DFT results

| compound | case | theory | remark | core-level Zn 2p binding-energy shift (relative to its element's mean in the defect-free film) [eV] |
|---|---|---|---|---|
| a-InGaZnO4 (low density, 5.24 g/cc) | Zn atom (neighbours O at 1.99, 2.00 and 2.03 Å; H at 1.73 Å; nearest metal Zn at 2.73 Å; 1.73 Å from the defect) at an O vacancy holding one H (charge +1; as H on metal; the missing O was bonded to 1 In, 1 Ga and 1 Zn; nearest metals In at 2.1 Å, Zn at 2.4 Å, Ga at 3.3 Å, In at 3.5 Å and Zn at 3.7 Å) | LAK ΔSCF on r²SCAN geometries | not checked against measurements; a learned potential made the glass; includes a lasting rearrangement of the glass; without the cell's charged background, about 0.2 eV higher per unit of positive charge | 0.31 |